At the r2SCAN level, BeSnP2 in I-42d shows a shear modulus of 55 GPa and a Young's modulus of 134 GPa.
According to r2SCAN, Mg₂NbN₃ in Ama2, No. 40 has a shear modulus of 43 GPa and a Young's modulus of 113 GPa.
At the r2SCAN level, NiPd₂Se in Cmcm, No. 63 shows a shear modulus of 31 GPa and a Young's modulus of 86 GPa.
According to r2SCAN, zinc metasilicate in R3c, No. 161 has a shear modulus of 155 GPa and a Young's modulus of 389 GPa.
At the r2SCAN level, RbSiB3 in R-3m shows a shear modulus of 79.8 GPa and a Young's modulus of 181 GPa.
At the r2SCAN level, LiCo₅Mn₆Si₁₂N₂₄ in P1, No. 1 shows a shear modulus of 95 GPa and a Young's modulus of 245 GPa.
According to r2SCAN, Zr₆MnRu₃Al₂O₂ in R3̄m, No. 166 has a shear modulus of 92 GPa and a Young's modulus of 234 GPa.
At the r2SCAN level, Nb₄VN₆ in P6̄c2, No. 188 shows a shear modulus of 168 GPa and a Young's modulus of 416 GPa.